Computed values

Task: estimate the B3LYP-D4/C-PCM with no outer waters result for aqueous [Sr(NH2OH)(H2O)7]²⁺ (dodecahedral, singlet, ligand bound by 1 amine N, protonated at O on N; ligand, in any protonation state: hydroxylamine).
Answer: largest harmonic wavenumber 3850 cm^-1

Q: What does HSE06 on r2SCAN geometries give for an O atom (bonded to 4 In; 3.22 Å from the defect) at an O vacancy (charge 0; the missing O was bonded to 1 In and 3 Zn; nearest metals In at 1.2 Å, Zn at 2.0 Å, Zn at 2.4 Å, Zn at 2.8 Å and Zn at 3.3 Å) in amorphous In-Ga-Zn oxide (In:Ga:Zn = 3:1:1) (remark: such values missed their lab check; a learned potential made the glass)?
A: The oxygen-17 quadrupolar coupling C_Q is -1.67 MHz.